DFT results

Formula & Symmetry & System & Functional & Remark & Result \\
\hline
orthorhombic ordered PbS$_{0.75}$Se$_{0.25}$ & Fmm2 & point defect $\mathrm{Se_{Pb}}^{0}$ (next to 4 S and 2 Se), 32-atom supercell & DFT-PBEsol & - & calculated highest occupied to lowest unoccupied eigenvalue gap 0.000 eV \\
tetragonal AgCu$_7$ & P4/mmm & (110)-oriented surface, 9.2-Å-thick slab & DFT (LDA) & - & mean density of states in a window of roughly ±0.2 eV centred on E$_F$ 0.265 states/eV per atom \\
Ti2CN & P3m1 & - & DFT (r2SCAN) & - & cell parameter a 3.026 Å; lattice constant c 14.83 Å \\
monoclinic ordered Hf$_{0.8}$Zr$_{0.2}$SSe & Cm & point defect $\mathrm{P_{Se}}$ (site 5 of 5), 1 out of 10 & vdW-DF-C09 & doubtful: it includes the strain energy of another functional's geometry & ΔE$_{sub}$ 2.03 eV \\
Zr4PtCu & - & (100) film, about 10 Å thick, with Hf for the outermost Zr & DFT (r2SCAN) & - & workfunction 3.45 eV \\
tetragonal Zr$_2$AuAg & P4mm & (110)-oriented surface, 4.9-Å-thick slab & optB88-vdW & - & mean density of states in a window of roughly ±0.2 eV centred on E$_F$ 1.189 states/eV per atom \\
Ti$_2$NbRu$_3$ & - & (110) slab, slab thickness ca. 9 Å, Miller indices {110} in the underlying cubic lattice, Co substitution at the outermost Ru positions & DFT (r2SCAN) & - & calculated band-gap energy 0.00 eV \\
tetragonal ScZr$_4$Cu & P4/mmm & (110)-oriented surface, 6.7-Å-thick slab & DFT (r2SCAN) & - & workfunction 3.52 eV \\
trigonal MgZn$_2$N$_2$ & P$\bar{3}$m1 & - & hybrid DFT (HSE06) & - & calculated smallest direct gap 1.457 eV \\
monoclinic LiOsCl$_6$ & C2/m & point defect $\mathrm{Li_{Os}}^{0}$, 32-atom supercell & PBE0 & - & calculated largest gap near E$_F$ 2.521 eV; calculated highest occupied to lowest unoccupied eigenvalue gap 2.521 eV; M$_{tot}$ per cell 1 Bohr magnetons; largest single-site spin moment (m$_{max}$) 1.884 Bohr magnetons \\
trigonal Ga$_4$NP$_2$Sb & P3m1 & point defect $\mathrm{V_{Ga}}^{0}$ (next to 3 P), vs. pure elements, 32 atoms/cell & PET-MAD-S 1.6 (machine-learned potential) & - & defect formation energy 1.07 eV \\
rhombohedral SnHgSe$_2$ & R3m & - & HSE06+D3(BJ) & - & calculated largest gap near E$_F$ 0.714 eV; calculated highest occupied to lowest unoccupied eigenvalue gap 0.714 eV \\